Computed values

When ordered CdSn0.6Ge0.4N2 (Pna21) is calculated with HSE06 hybrid DFT, the calculated band gap is 1.32 eV.
We ran r2SCAN meta-GGA on ordered Mg0.8Zn0.2S (I4/m) and found that its calculated band gap is 2.40 eV.
We ran HSE06 hybrid DFT on ordered Mg0.5Zn1.5GaSbN4 (P1) and found that its calculated band gap is 1.99 eV.
We ran HSE06 hybrid DFT on Br6Cd3Sb2 (R-3m) and found that its calculated band gap is 0.88 eV.
When O7Pb2Rb2Ti2 (P-3m1) is calculated with DD-r²SCANH with spin-orbit coupling, the calculated band gap is 5.26 eV.
When Ga2Mo3O12 (R-3) is calculated with r2SCAN meta-GGA, the calculated band gap is 4.08 eV.
We ran r2SCAN meta-GGA on zirconium orthogermanate (ZrGeO4) (I41/a) and found that its calculated band gap is 4.54 eV.
We ran r²SCAN+U+rVV10 on F12GeV2 (R-3) and found that its calculated band gap is 1.51 eV.
When NaSiB3 (R-3m) is calculated with HSE06 hybrid DFT, the calculated band gap is 3.39 eV.
We ran an optimally tuned hybrid with spin-orbit coupling on O9Rb2Si4 (P63/m) and found that its calculated band gap is 8.58 eV.
We ran G0W0 with spin-orbit coupling on Ba2SnTe4 (P21/m) and found that its calculated band gap is 1.57 eV.
We ran HSE06 hybrid DFT on Be4Mg3Te7 (P3m1) (remark: without spin-orbit coupling) and found that its calculated band gap is 0.20 eV.
When Cu2KNbSe4 (Ama2) is calculated with r²SCAN+rVV10, the calculated band gap is 1.59 eV.
We ran r2SCAN meta-GGA on CdGaLiMgO4 (Pc) and found that its calculated band gap is 2.75 eV.
When selenious anhydride (SeO2) (I4/m) is calculated with DD-r²SCANH with r²SCAN's spin-orbit coupling, the calculated band gap is 8.58 eV.
When CsIr4Si4Y (P4/mmm) is calculated with r2SCAN meta-GGA, the calculated band gap is 0.00 eV.